Simulation summary

Ti4N2O5 in I4cm, on the lattice of Zr4N2O5 by DFT-PBEsol → effective mass of electrons 4.54 m₀
CS14 in R-3m, #166, (0001) biaxial strain, ε = +3% by rVV10 → effective mass of electrons 0.50 m₀
Cd4Mg3ZnS2Te6 in Cm, #8, [010], [100] shear strain component = +4.5% by vdW-DF-C09 → effective mass of electrons 0.12 m₀
Sn3O4 in P21/c, #14, -1.5% [001] uniaxial strain by r²SCAN+rVV10 → effective mass of electrons 0.51 m₀